Simulation summary

rhombohedral Bi [R-3m]; MS2 (remark: doubtful: the k-mesh, or the interpolation on it, may be too coarse); density of states within about 0.4 eV of the Fermi energy 0.216 states/eV per atom
NbAl5 [P6322], under uniaxial strain of +1.6% in the [0001] direction, other dimensions fixed; AM05 (remark: doubtful: the average over energy may be far from the value at the Fermi level itself, and can even change the other way); density of states within about 0.4 eV of the Fermi energy 0.506 states/eV per atom